Simulation summary

Formula & System & Theory & Remark & Result \\
\hline
substrate-free ZrO$_2$ film 6 cation layers thick, cut parallel to the (010) plane of the monoclinic P21/c crystal & 2 O replaced by NH on each surface per 27 Å² cell & r²SCAN+rVV10 & not checked against measurements & spacing between cation layers 1 and 2 (counted from the surface, mean of both faces) 2.290 Å; spacing between cation layers 2 and 3 (counted from the surface, mean of both faces) 2.656 Å; spacing between cation layers 3 and 4 (counted from the surface, mean of both faces) 2.604 Å \\
[Pt(OH)$_3$(H$_2$O)$_3$]⁺(aq) = [Pt(OH)$_4$(H$_2$O)$_2$](aq) + H⁺(aq) & - & LC-ωPBE-D3(BJ)/SMD//B3LYP-D4 with no outer waters and a literature proton hydration energy & the same calculation in ωB97M-V/SMD missed its lab check; the method's mean absolute error on like measurements is 4.1 log units & pKa at 25 °C 2.9 \\
pristine Au(111) & ordered monolayer of the phosphonic acid C8H19O3P (R-PO(OH)2 → RPO3H* + ½ H2, R = octyl), 2-molecule cell, 3.92 molecules/nm² & rev-vdW-DF2 & without the herringbone reconstruction & number of gauche bonds in the tails 0 per cell; mean number of bonds to the surface 2 per molecule; mean bond length from the molecule's O to the surface's Au 2.31 Å \\
perovskite BaSnO3 & (001) film at +1% biaxial strain, space group P4/mmm & DD-PBE0 on r²SCAN+rVV10 geometries & not checked against measurements & theoretical band gap 2.66 eV \\
a-InZnO (In:Zn = 1:1) & O atom (bonded to 3 In and 1 Zn; 3.70 Å from the defect) at interstitial H (charge +1; as a hydroxyl; nearest metals In at 2.6 Å, In at 2.6 Å, In at 2.7 Å, In at 2.8 Å and In at 2.8 Å) & LAK on r²SCAN geometries & such values missed their lab check; a learned potential made the glass; includes a lasting rearrangement of the glass & quadrupole coupling C_Q of ¹⁷O 1.55 MHz \\
isolated neutral P–V atom pair & spin treatment: unrestricted, state: lowest found & scalar-relativistic r²SCAN & - & net number of unpaired spins (1.1 Å apart) 4; net number of unpaired spins (1.2 Å apart) 4; net number of unpaired spins (1.3 Å apart) 4; net number of unpaired spins (1.4 Å apart) 4; net number of unpaired spins (1.5 Å apart) 2; net number of unpaired spins (1.6 Å apart) 2 \\
gas-phase dissociation SiF3(StBu) → SiF2(StBu) + F & - & ωB97M-V//ωB97X-D3(BJ) & not checked against measurements & bond dissociation energy at 0 K 6.90 eV \\
fragmentation of surface-bound Ti(N(CH$_3$)$_2$) into adsorbed atomic titanium and adsorbed N(CH$_3$)$_2$ on the aluminum-terminated Al$_3$Ti(110) facet & - & harmonic transition-state theory on rev-vdW-DF2 & this method missed its lab check on barriers; the program warned about an electronic state & log10 of the forward rate constant in s⁻¹ (200 °C) 3.6; log10 of the forward rate constant in s⁻¹ (300 °C) 5.2; log10 of the forward rate constant in s⁻¹ (400 °C) 6.3; log10 of the backward rate constant in s⁻¹ (300 °C, per site at unit coverages) 9.3 \\
gas-phase reaction InH2(NiPr2) → InH3 + iPrN=CMe2 & - & PBE0-D3(BJ) & not checked against measurements & reaction enthalpy at 298 K 88.8 kJ/mol; reaction entropy at 298 K and 1 bar 169 J/(mol K) \\
gas-phase reaction BiH2I → BiH + HI & - & transition-state theory on CCSD(T)//ωB97M-V & not checked against measurements; the products need a change of spin & log10 of the high-pressure rate constant in s⁻¹ (200 °C) -1.5; log10 of the high-pressure rate constant in s⁻¹ (300 °C) 1.2; log10 of the high-pressure rate constant in s⁻¹ (400 °C) 3.1 \\
hexagonal Ti$_5$Si$_3$ & - & rev-vdW-DF2 & not checked against measurements & harmonic free energy of formation at 200 °C -0.745 eV/atom; harmonic free energy of formation at 300 °C -0.741 eV/atom; harmonic free energy of formation at 400 °C -0.737 eV/atom \\
aqueous cleavage of the Si-O bond of SiF3-OSO2OH (a cluster model of SiO2 in sulfuric acid) by OH⁻ & associative pathway, 3 additional explicit waters, etchant concentration 1 mol/L & B3LYP-D4/C-PCM & this method missed its lab check & Gibbs energy rise at 25 °C (between the two points that set ωB97M-V's barrier) 21.1 kJ/mol \\